DFT results

copper cobaltite (CuCo₂O₄) (I4₁/amd) by r2SCAN+U → average volume per atom 9.2 Å3/atom